- Ti3Co5 [Pbam], neutral Ti monovacancy (VTi) (10-fold site), 32-atom cell, Ti-rich: DFT (PBEsol) E_form 2.97 eV
- MgCdSSe [Cm], neutral O interstitial (O_i), 36-atom cell, from the pure elements: mBEEF (remark: doubtful: it includes the strain energy of another functional's geometry) E_form -1.03 eV
- Hf3Zr3TiN8 [R-3m], neutral antisite Zr on the Hf sublattice (ZrHf), 30-atom cell, from the pure elements: r2SCAN+SOC (remark: doubtful: it includes the strain energy of another functional's geometry) E_form 0.04 eV
- TaW3S7Se [Pm], neutral antisite Se on the W sublattice (SeW) (next to 5 S and 1 Se), 24-atom cell, from the pure elements: rVV10 E_form 5.38 eV
- Hg4SSe2Te [I-42m], neutral Se-on-S antisite, 32-atom cell, from the pure elements: rev-vdW-DF2 E_form 0.17 eV
- TaFe4Zn [F-43m], neutral N interstitial, 24-atom cell, from the pure elements: HSE06 hybrid DFT (remark: doubtful: it includes the strain energy of another functional's geometry) E_form 1.71 eV
- TiMoN [P4/nmm], neutral Ti monovacancy (VTi), 24-atom cell, from the pure elements: DFT (PBEsol) E_form 4.40 eV
- Ti2Ru3Ir3Al4 [Imm2], neutral antisite Al on the Ru sublattice (AlRu) (site 2 of 3), 24-atom cell, from the pure elements: r2SCAN meta-GGA E_form 1.57 eV
- Ti2ZnSb3 [P-4m2], neutral Ti vacancy, 24-atom cell, from the pure elements: DFT-LDA (remark: doubtful: it includes the strain energy of another functional's geometry) E_form 2.38 eV
- ordered Ge0.75Si0.25 [Pm], neutral Ge monovacancy (VGe) (site 3 of 12), 64-atom cell, Si-rich: r2SCAN+rVV10 (remark: doubtful) E_form 3.19 eV
- ScHfRhZn [F-43m], neutral Zn monovacancy (VZn), 32-atom cell, from the pure elements: HSE06 hybrid DFT (remark: doubtful: it includes the strain energy of another functional's geometry) E_form 0.86 eV
- TaCoAl5 [P4/mmm], neutral Ta-on-Al antisite (12-fold site), 28-atom cell, from the pure elements: r2SCAN+rVV10 E_form -0.18 eV
- Sc2PdAg [Fm-3m], neutral Pd monovacancy (VPd), 32-atom cell, from the pure elements: r2SCAN meta-GGA E_form 2.60 eV
- Sc6In2N [Fm-3m], neutral H interstitial (H_i), 36-atom cell, from the pure elements: MACE-MPA-0 (machine-learned potential) E_form -0.84 eV
- Hf2NbAl [Cmcm], neutral antisite Nb on the Hf sublattice (NbHf), 32-atom cell, from the pure elements: r2SCAN meta-GGA E_form 0.06 eV
- WSTe, neutral antisite S on the W sublattice (SW) (6-fold site) in a sheet, 36-atom cell, from the pure elements: r2SCAN-L (remark: doubtful: it includes the strain energy of another functional's geometry) E_form 4.75 eV
- ordered Hf0.2Ti0.8C [I4/mmm], neutral C monovacancy (VC) (next to 4 Hf and 2 Ti), 50-atom cell, from the pure elements: PET-OMat-S (machine-learned potential) E_form 0.59 eV
- Ra2AsI [R-3m], neutral I monovacancy (VI), 28-atom cell, from the pure elements: r2SCAN+D3(BJ) E_form 4.22 eV
- NaAlSe2 [I-42d], neutral Se monovacancy (VSe), 32-atom cell, from the pure elements: HSE06 hybrid DFT E_form 3.28 eV
- La2Pd2Au3 [C2/m], neutral Pd monovacancy (VPd), 28-atom cell, from the pure elements: r2SCAN meta-GGA E_form 1.07 eV
- Ga5Al2As6Sb [R3m], neutral Ga monovacancy (VGa) (site 4 of 5), 42-atom cell, from the pure elements: MACE-MPA-0 (machine-learned potential) E_form 2.56 eV
- Hf2Zr2N3 [R3m], neutral Hf monovacancy (VHf) (3-fold site), 28-atom cell, from the pure elements: PET-OMat-S (machine-learned potential) E_form 2.59 eV
- InGa5P3Sb3 [P1], neutral antisite Sb on the Ga sublattice (SbGa) (site 5 of 5), 24-atom cell, from the pure elements: HSE06 hybrid DFT (remark: doubtful: it includes the strain energy of another functional's geometry) E_form 2.33 eV
- Cd6STe5 [P3m1], neutral Cd monovacancy (VCd) (site 1 of 6), 36-atom cell, from the pure elements: MACE-MPA-0 (machine-learned potential) E_form 1.68 eV